First-principles data

| compound | case | functional | remark | result |
|---|---|---|---|---|
| (101)-oriented α-cristobalite SiO2 with 4.9 single surface silanol groups per square nanometer | etch step (*NH)2(*O)SiF + H2O(g) → (*NH)2SiF(OH) + *OH (H2O breaking the Si-O back bond; NH in place of two of the site's O neighbours), 1.63 nm² slab model | HSE06-D3(BJ)//r²SCAN+rVV10 | r2SCAN+rVV10 missed its lab check on barriers | activation energy Ea with respect to the adsorbed reactant state 2.02 eV; barrier height relative to the separated reactants 1.35 eV; reverse activation barrier 1.12 eV |
| Si(110) surface with its remaining dangling bonds terminated by H | reaction Ge2H5* → GeH* + GeH4(g) (elimination from an adsorbed fragment; the group's GeH3 leaves with one of its own H atoms) at two bonded surface atoms (Si-Ge2H5 and Si-H), lateral cell area of 1.25 nm² | r²SCAN+rVV10 | not checked against measurements | Ea 1.55 eV; reverse reaction barrier relative to the adsorbed product state 0.16 eV; overall energy barrier including desorption (largest rise from any state to a later one) 1.69 eV |